α-cristobalite SiO2(101) with 4.9 single Si-OH groups per nm², reaction O-H* + AlEt3 → O-AlEt2* + C2H6 (first ligand exchange), A = 1.63 nm² per surface cell | ωB97M-V//r2SCAN+rVV10 (remark: not checked against measurements) | adsorption energy before reaction (negative if bound): -1.34 eV | reaction energy (from the separated reactants to the separated products): -2.13 eV | reaction energy (from the separated reactants to the separated products, at the best site found): -2.85 eV | reaction energy (from the separated reactants to the adsorbed products, before desorption): -2.52 eV | desorption energy of the gaseous product: 0.39 eV
Si(001)-(2×1) with SB steps lacking rebonded edge atoms and H passivation away from the reaction site, reaction AsH3(g) → AsH2* + H* (dissociative adsorption) at two neighbouring atoms of a step's edge (bare Si and bare Si), A = 4.73 nm² per surface cell | RPBE//r2SCAN+rVV10 (remark: not checked against measurements) | adsorption energy before reaction (negative if bound): -0.06 eV | reaction energy (from the separated reactants to the product): -1.95 eV
(100) surface of Si0.5Ge0.5 in the 2×1 reconstruction with one H at each end of every dimer, etch step (*GeH)(*Si)2Si(OH) + H2O(g) → (*Si)2Si(OH)2 + *GeH2 (H2O breaking the Si-Ge dimer bond), attack on the 2.47 Å bond of Si, initial distances to O, Si, Si and Ge of 1.66, 2.35, 2.36 and 2.47 Å respectively, 1.22 nm² slab cell | HSE06-D3(BJ)//r2SCAN+rVV10 with a ωB97M-V cluster correction (remark: not checked against measurements; one random arrangement of the alloy) | adsorption energy before reaction (negative if bound): -0.40 eV | reaction energy (from the separated reactants to the product): -1.06 eV